formula  space group  system  theory  remark  result
Langmuir–Hinshelwood step MoCl5* + BH2* → MoCl4* + BH2Cl* on Mo(110)  -  -  r²SCAN+rVV10//rev-vdW-DF2  this method puts whole depositions too far uphill  energy of reaction with all species adsorbed separately -0.28 eV
ordered In0.125Al0.875N  Cm, monoclinic  point defect B_{i}, ordered alloy  DD-RSH-CAM  a lower state may be missing; this method missed its lab check on levels  emission bandwidth at 300 K for hole capture by a center of charge +2 0.85 eV
amorphous InGaZnO4  -  H atom (of a hydroxyl; nearest O at 0.975 and 1.82 Å; its O has Ga at 1.97 Å (which has 5 O), In at 2.15 Å (6 O)) at interstitial H (charge -1; as a hydroxyl; nearest metals Zn at 2.2 Å, Zn at 2.3 Å, Ga at 2.4 Å, In at 2.7 Å and In at 3.0 Å)  LAK on r²SCAN geometries  such values missed their lab check, which had only other elements; a learned potential made the glass; it may ionize in a larger cell; metals trap two of the electrons, and in HSE06 such forms are almost never as stable as charge +1; includes a lasting rearrangement of the glass  ²H C_Q 0.257 MHz; asymmetry parameter of the nuclear quadrupole interaction 0.06
electron ionization of gaseous BCl(AsH3) with neutral loss of BCl to leave AsH3⁺ and 2 free electrons  -  -  B2GP-PLYP-D3(BJ)//ωB97X-D3(BJ)  not checked against measurements; the neutral has a lower form  reaction threshold energy from thermochemistry at 0 K 9.70 eV
amorphous Si3N4 surface with 4.3 NH2 nm⁻² and 4.3 NH nm⁻²  -  reaction N-H* + CoCp(CO)2 → N-Co(CO)2* + CpH (CoCp(CO)2 = dicarbonyl(cyclopentadienyl)cobalt), 1.16 nm² of surface per supercell  ωB97M-V//r²SCAN+rVV10  not checked against measurements; its edge-sharing tetrahedra may be unusually reactive; one patch of a glass that a learned potential made; the slab has a lower form  ΔE_r for forming the adsorbed products from the non-interacting reactants 0.46 eV; ΔE_rxn (separated reactants → separated products) 0.96 eV; desorption energy E_des of the gas-phase product 0.50 eV
unsupported 4-cation-layer (011) slab cleaved from ferroelectric o-ZrO2 (Pca21)  -  P along c, adsorption of 1 OH⁻ on the P+ surface and 1 H⁺ on the P− surface per 38 Å²  PBEsol on r²SCAN+rVV10 geometries  not checked against measurements; rough, as the bare film leaves this phase  energy of reaction of the pristine film with H2O, per charge pair formed on its faces (negative if exothermic) -0.602 eV
ZnF2 (110) surface  -  reaction Zn* + 2 F* + Hhfac(g) → Zn vacancy + ZnF(hfac)(g) + HF(g) at a top Zn atom (originally bonded to 5 F), periodic surface cell, 1.65 nm² in area  rev-vdW-DF2//r²SCAN+rVV10  r2SCAN+rVV10 missed its lab check on which materials etch  overall ΔE per removed atom 2.74 eV
the aqueous oxidation of the Ga-As bond of Ga(OH)2(H2O)-AsH2 (a cluster model of GaAs) by H2O2  -  4 further explicit waters, etchant at 1 mol/L, an alternative to the lowest path found, multistep oxidation  PBE0-D3(BJ)/SMD//B3LYP-D4  this method missed its lab check; the metal has fewer neighbors than in many solids, so may react far more easily than its film; the metal may hold too few waters; ωB97M-V's barriers on metals are below measured ones  ΔG‡(25 °C, largest rise from reactants or any earlier minimum) 93.2 kJ mol⁻¹
H-passivated Si(100)-2×1 with each dimer atom bonded to one H  -  reaction HfCp2Me2 → Hf(C5H5)2Me* + Me* (opening one of the surface's Si-Si bonds; HfCp2Me2 = bis(cyclopentadienyl)dimethylhafnium), 1.18 nm² of surface per supercell  r²SCAN+rVV10  this method missed its lab check on barriers; a lower path may exist  reaction barrier from the adsorbed state 2.06 eV; transition-state energy relative to the separated reactants 1.54 eV
clean GaP(001)-2×4 with mixed dimers  -  reaction AsH3(g) → AsH2* + H* (dissociative adsorption; AsH2 goes to the Ga atom and H to the P atom) at the two atoms of one dimer (bare Ga and bare P), 2.36 nm² cell  transition-state theory on ωB97M-V//r²SCAN+rVV10  r2SCAN+rVV10 missed its lab check on barriers  log10 of the reaction rate per free site in s⁻¹ from the gas at 1 Torr and 400 °C -1.7; log10 of the reaction rate per free site in s⁻¹ from the gas at 1 Torr and 550 °C -0.8; log10 of the reaction rate per free site in s⁻¹ from the gas at 1 Torr and 700 °C -0.2; log k (base 10, s⁻¹) referenced to the adsorbed state, T = 400 °C 4.9; log k (base 10, s⁻¹) referenced to the adsorbed state, T = 550 °C 6.4; log k (base 10, s⁻¹) referenced to the adsorbed state, T = 700 °C 7.3
Ge_Si in ZrSi2(021) (Si termination, depth 5.3 Å)  -  axes c < a < b  BEEF-vdW on rescaled rev-vdW-DF2 geometries  the same calculation in rev-vdW-DF2 missed its lab check on pure metals  ΔE_sub (Ge from Ge(s), Si to Si(s)) 0.14 eV
(110) surface of tungsten, initially bare, with 4.7 oxygen atoms added per square nanometer  -  recoil ejection of O from the surface, T = 0 K, cell area A = 0.85 nm², outward recoil ⊥ surface, O bound to 3 substrate W atoms, height −0.01 Å relative to the topmost atom  RPBE on r²SCAN geometries  the same calculation in r2SCAN missed its lab check on differences between elements' cohesive energies  unrelaxed removal energy of neutral O (all atoms fixed) 6.92 eV